First-principles data

rev-vdW-DF2 run on dissociation of SiH2* into SiH* and H* on the Si-terminated HfSi(210) surface (lattice parameters b < c < a) (remark: this method missed its lab check) finished: activation barrier from the adsorbed reactant = 0.57 eV
rev-vdW-DF2 run on CH3CH2C* → CH3CHC* + H* on the Si-terminated tetragonal MoSi2(112) surface (remark: this method missed its lab check) finished: activation barrier from the adsorbed reactant = 1.14 eV